Calculated properties

Ta2C (space group P-3m1), Mo migration by the interstitial mechanism / DFT-r2SCAN / Bader charge of Mo (at the transition state) -0.52 e / magnetic moment of Mo (at the transition state) 0.0 μB / relaxation volume (at the transition state) 24.3 Å³ / shortest Mo-C distance (at the transition state) 2.08 Å / shortest Mo-Ta distance (at the transition state) 2.22 Å
pristine (-111) facet of m-HfO2, Mo atom (in F5Mo; bonded to 5 F, and to 2 O of the surface) of reacted MoF6 (split into F5Mo (on Hf and O) and F (on Hf)), at a coverage of 0.76/nm² / r2SCAN on r2SCAN+rVV10 geometries (remark: other products may be lower; less sure, as electrons probably drifted into a level that the hole pulls down) / Bader charge of Mo (with the core hole, counting its charge) 2.70 e / adsorbate's gain of Bader electrons with the core hole (which overstates the charge transfer) 0.81